Computed values

With r²SCAN+U, we obtain for Mg3Fe2Si3O12 [Ia-3d] a Fe 3d orbital occupancy per atom of 5.6, a barycentre of the filled part of the Fe 3d band referenced to the valence band edge E<sub>v</sub> of -5.56 eV, a Si 3p orbital occupancy per atom of 0.9, a barycentre of the filled part of the Si 3p band referenced to the valence band edge E<sub>v</sub> of -4.49 eV, an O 2p orbital occupancy per atom of 5.2 and a barycentre of the filled part of the O 2p band referenced to the valence band edge E<sub>v</sub> of -2.93 eV. With r²SCAN, we obtain for F<sub>9</sub>Li<sub>2</sub>Rb<sub>3</sub>Y [P-3m1, No. 164] a magnetization of 0.052 T and a spin polarisation at the Fermi level of -100 %. With r²SCAN+rVV10, we obtain for Au<sub>2</sub>CuF<sub>8</sub> [P-1, No. 2] a 24 component of the elastic stiffness tensor in Voigt notation of 1.3 GPa, a 25 component of the elastic stiffness tensor in Voigt notation of 2.8 GPa, a 26 component of the elastic stiffness tensor in Voigt notation of -2.1 GPa, a 34 component of the elastic stiffness tensor in Voigt notation of 3.5 GPa, a 35 component of the elastic stiffness tensor in Voigt notation of -16.6 GPa and a 36 component of the elastic stiffness tensor in Voigt notation of -2.7 GPa. Calculations on LaScAu4 [P4/mmm] with r²SCAN yield an Au 5d orbital occupancy per atom of 9.6 and a normalized first moment of the occupied Au 5d projected density of states about E<sub>F</sub> of -4.79 eV. With r²SCAN, we obtain for Ti2Fe3Ir [P63/mmc] an imaginary part of the interband dielectric function at 3 eV of 18 and an imaginary part of the interband dielectric function at 5 eV of 8.4. Calculations on ZrRuRhGa [F-43m] with r²SCAN (remark: metallic, and in good metals electrons carry most of the heat) yield a Pugh's ductility index (B/G) of 2.10, a longitudinal wave velocity of 5.85 km s⁻¹, a transverse acoustic velocity of 3.16 km s⁻¹, a mean acoustic wave velocity of 3.52 km s⁻¹, a characteristic Debye temperature Θ of 422 K and an amorphous limit of the lattice thermal conductivity of 1.1 W/(m·K). With r²SCAN, we obtain for YPdCu [P-6m2] a reflectance at 450 nm of 52 %, a reflectance at 550 nm of 51 %, a reflectance at 633 nm of 44 % and a reflectance at 650 nm of 44 %. With r²SCAN+rVV10, we obtain for C<sub>18</sub>H<sub>18</sub>O<sub>2</sub> [P-1, No. 2] a minimum H–O interatomic distance of 1.02 Å, a minimum C–H interatomic distance of 1.08 Å, a minimum C–O interatomic distance of 1.23 Å and a smallest carbon–carbon separation d<sub>min</sub> of 1.33 Å.